DFT results

Compound	Space group	Case	Method	Remark	Result	measured
RhPt3	P4/mmm	-	DFT (LDA)	doubtful	mean Fermi velocity 3.281 10⁵ m/s	-
rocksalt CdSe	-	-	PBEsol+SOC	-	theoretical band gap 0.00 eV	CdSe (hexagonal, P63mc): band gap = 1.74 eV
CaAuAgGe2	I-4m2	on the lattice of CaAuCuGe2	r2SCAN+rVV10	-	theoretical band gap 0.00 eV	-
KB3S5	P1	+2.4% uniaxial strain along [010]	MACE-MPA-0 (machine-learned potential)	-	energy relative to the unstrained cell 4.049 meV/atom; uniaxial stress, positive in tension 2.514 GPa	-
MgZnPoTe	Cc	-	mTASK	-	hole mass (harmonic mean over directions) 0.459 m_e	-
HfIn3N4	Pm-3m	+0.8% biaxial strain in the (110) plane	MACE-MPA-0 (machine-learned potential)	-	lowest optical phonon at the zone centre (negative if imaginary) 26.69 cm⁻¹	-
Sn4CGe3	P3m1, trigonal	-	DFT (r2SCAN)	-	volume 25.4 Å³/atom	-
La6Cu2SiGeSe14	P3, trigonal	-3.6% uniaxial strain along [1-100]	TPSS	-	theoretical smallest direct gap 1.504 eV	-
MoNbCSn	P-3m1	-	r2SCAN+SOC	-	formation energy -0.25 eV/atom	-
PbCd2Hg2Se5	I-4m2	-	DFT (LDA)	without LO-TO splitting	highest zone-center phonon frequency 189 cm-1	-
SnVTe4	P-6m2, hexagonal	-	hybrid DFT (HSE06)	-	net magnetic moment 0.17 μB/atom	-
ordered Ru5Si0.5Ge0.5	C2/m, monoclinic	-	DFT (r2SCAN)	-	volume 13.6 Å³/atom	-
In2Ga3As2Sb3	R3m, rhombohedral	-	DFT (r2SCAN)	-	formation energy -0.26 eV/atom	-
3R-WS2	-	+3.6% uniaxial strain along [11-20], other dimensions held	DSH	-	theoretical band gap 1.41 eV	unstrained WS2 (3R, R3m): optical gap = 2.07 eV
MnNiIrPt	Pmmm, orthorhombic	on the lattice of VNiIrPt	PBEsol+DMFT	-	largest lasting moment of a d shell in the paramagnet 3.374 μB; largest instantaneous moment of a d shell 3.592 μB	-
LaInZnSn	Pmmm, orthorhombic	-	DFT (LDA)	-	density of states within about 0.2 eV of the Fermi level 0.479 states/eV per atom	-